Simulation summary

Crystal	Case	Method	Total spin population on the Cl atoms [electrons]	Total spin population on the O atoms [electrons]	Total spin population on the Zr atoms [electrons]
m-zirconia	complex formed by a vacancy on the oxygen sublattice and a chlorine atom occupying an oxygen lattice site, charge state -2, total spin 1/2, O sites with CN = 4 (avg. O–Zr 2.21 Å) and CN = 3 (avg. 2.09 Å), point group ≈ C1	DD-PBE0 on HSE06 geometries	0.01	0.26	0.73